Simulation summary

(10-10)-oriented Ca6NiAs2 surface (#189), 13.6 Å film by r2SCAN+rVV10 -> calculated E_gap 0.00 eV
(100)-oriented BaIrGe surface (#129), 10.5 Å film by r²SCAN -> average nearest-neighbor distance 2.674 Å, slab thickness between the outermost nuclei 9.730 Å, shortest interatomic distance d_min 2.415 Å
cubic CaSiO3 perovskite (Pm-3m) by HSE -> unit cell dimension a 3.567 Å, crystal density 4.249 g/cm^3, average nearest-neighbor distance 1.931 Å, mean nearest-neighbour (NN) distance of silicon for a coordination number of 6 1.784 Å; vs experiment: density = 4.25 g/cm³ (perovskite)
SrMg2Rh2 (#139) by mTASK -> density of states N(E) averaged over approximately E_F ± 0.4 eV 0.393 states/eV per atom
LiCaGaF6 (#149), point defect F_i×, 27-atom cell, from the pure elements by vdW-DF-cx (remark: doubtful: it includes the strain energy of another functional's geometry) -> defect formation enthalpy ΔH_f 0.40 eV
(110)-oriented TaFe surface (#221), 4.3 Å film by r²SCAN -> magnetic moment 0.20 μB per atom
Ti3VC3 (#63) by HISS -> density of states N(E) averaged over approximately E_F ± 0.4 eV 0.303 states/eV per atom
RbCrVCl6, (11-20)-oriented film, about 9 Å thick, with F for the outermost Cl by HSE -> calculated E_gap 0.65 eV
Ag2CdSiS4 (#31), point defect Ga_Cd, 1 in 4 by r2SCAN+rVV10 -> energy of substitution 1.29 eV
(10-10)-oriented MgSc2N surface (#194), 11.1 Å film by r2SCAN+rVV10 -> density of states N(E) averaged over approximately E_F ± 0.2 eV 0.828 states/eV per atom
Sc3Ni7P4 (#12), point defect Pt_Ni (site 2 of 4), 1 in 14 by r2SCAN+rVV10 (remark: doubtful: it includes the strain energy of another functional's geometry) -> energy of substitution 0.13 eV
V2Ru3Ge2 (R3m), (11-20) surface, 8.3 Å film by GGA-PBEsol -> work function 4.60 eV
PtNiS4 (#10) by r2SCAN+D3(BJ) -> cell volume per atom 17.0 Å³ per atom
AlSeO4F (#2), point defect O_i×, 28-atom cell, from the pure elements by HSE -> defect formation enthalpy ΔH_f 2.73 eV
ordered Hf0.125Ti0.875N (#12) by r²SCAN -> unit cell dimension a 19.82 Å, b 3.031 Å, unit-cell parameter c 5.244 Å, conventional-cell β 95.13 degrees
(110)-oriented β-cobalt(II) pyroarsenate surface, 5.0 Å film by GGA-PBEsol -> max. atomic spin moment m_s 2.430 μB
(11-20)-oriented CdInSbSe surface (#160), 9.0 Å film by GGA-PBEsol -> CBM depth below vacuum 4.00 eV
Cs4PbGe3Sb4 (#8) by BEEF-vdW (remark: doubtful: it includes the strain energy of another functional's geometry) -> enthalpy of formation -0.26 eV/atom
(0001)-oriented ordered W0.6Mo0.4 surface (#166), 13.6 Å film by r²SCAN -> density of states N(E) averaged over approximately E_F ± 0.2 eV 0.562 states/eV per atom
CsF2, (001) film, about 11 Å thick, with Cl for the outermost F by HSE (remark: doubtful: the average over energy may be far from the value at the Fermi level itself, and can even change the other way) -> density of states N(E) averaged over approximately E_F ± 0.2 eV 1.449 states/eV per atom
CaMgP2Se6, neutral Mg-on-P antisite in a sheet, 30-atom cell by AM05 (remark: doubtful) -> work function 5.88 eV
Au2In2SnBi (#8) by PET-MAD-S 1.6 (machine-learned potential) -> cell volume per atom 25.2 Å³ per atom
LaNi6Cu6 (C2/m), neutral Cu vacancy (site 3 of 3), 26-atom cell by r²SCAN -> mean radial shift ⟨Δr⟩ of the defect's first neighbours (negative if inward) -0.022 Å, largest host-atom relaxation distance 0.177 Å
(001)-oriented Ba3CaMg surface (#63), 12.5 Å film by GGA-PBEsol -> density of states N(E) averaged over approximately E_F ± 0.2 eV 1.611 states/eV per atom
Ba2Au2SnAs (P-6m2), neutral As vacancy, 24-atom cell by HSE (remark: doubtful) -> density of states N(E) averaged over approximately E_F ± 0.4 eV 0.292 states/eV per atom
Pt3Ag2, (0001)-oriented film, about 12 Å thick, with Ni for the outermost Pt by HSE -> density of states N(E) averaged over approximately E_F ± 0.2 eV 0.296 states/eV per atom, DOS spin polarization near E_F -13.52 %, max. atomic spin moment m_s 1.081 μB
AlB2-type zirconium boride, point defect W_Zr, 1 in 8 by AM05 -> density of states N(E) averaged over approximately E_F ± 0.4 eV 0.179 states/eV per atom
TiO2 (P3121), Cl substituting for O, 1 in 18 by HSEsol -> calculated max. energy gap near E_F 4.148 eV, calculated highest occupied to lowest unoccupied eigenvalue gap 0.412 eV, net magnetic moment of the simulation cell (spin only) 1 μB, max. atomic spin moment m_s 0.574 μB; vs experiment: undoped TiO2 (phase not stated): band gap = 3.05 eV (above 800 K)
Mg3Y3IrZn2 (#157), point defect C_i×, 27-atom cell by GGA-PBEsol -> density of states N(E) averaged over approximately E_F ± 0.4 eV 0.812 states/eV per atom
Mo2Ir3Rh3 (#187), point defect Cu_Ir, 1 in 9 by PET-OMat-S (machine-learned potential) -> energy of substitution 1.02 eV
(010)-oriented In3Ga2PSb4 surface (#44), 8.8 Å film by HSE -> calculated min. direct gap 0.608 eV
CaLaS2, (110)-oriented film, about 12 Å thick ({100} on the underlying cubic axes), with Mg for the outermost Ca by PBEsol+SOC -> density of states N(E) averaged over approximately E_F ± 0.2 eV 0.408 states/eV per atom